Computed values

According to MACE-MPA-0 (machine-learned potential), barium indate [C2/m] has a polycrystalline shear modulus in the Voigt-Reuss-Hill approximation of 34.11 GPa, an E_Hill of 87.59 GPa, an isotropic Poisson ratio (VRH) of 0.284, a longitudinal sound velocity vl (polycrystalline) of 4.369 km s⁻¹, a polycrystalline shear wave velocity of 2.399 km s⁻¹ and a Debye temperature derived from elastic moduli of 302.8 K.
According to r²SCAN, As8Cd4GeSn3 [I-4m2] has an excess enthalpy over a mechanical mixture of P-4m2 CdGeAs2 and P-4m2 CdSnAs2 of 4.966 meV atom⁻¹.
At the r²SCAN level, Vac_Hf⁰ in HfN6Zr5 [P-6m2] (48 atoms per supercell) shows a density of electronic states g(E) within roughly 0.4 eV on either side of the Fermi level of 0.255 states/eV per atom.
According to HSE, Bi_Se (site 4 of 5) in Hf3Se10V2 [P-1] (1 out of 20) has a net spin magnetisation per cell of 7.188 μB and a maximum local spin moment of 1.866 μB.
At the r²SCAN level, Li_Fe⁰ in elpasolite-type F6FeK2Li [Fm-3m] (40 atoms per supercell) shows an average outward breathing displacement of the defect's nearest neighbours of 0.183 angstrom and a largest displacement of a host atom of 0.191 angstrom.
At the GGA-PBEsol level, HfIn2O5 [Cmcm] shows a volume per atom of 14 Å^3/atom.
According to r²SCAN, Bi_Ge (site 1 of 3) in ordered Sn0.4Ge0.3Si0.3 [Cm] (1 out of 9) (remark: doubtful: it includes the strain energy of another functional's geometry) has a substitution energy of 0.7 eV.
At the GGA-PBEsol level, As_i⁰ in ordered AlP0.875As0.125 [Pm] (32-atom cell, chemical potentials of the pure elements) shows an E_form of 3.7 eV.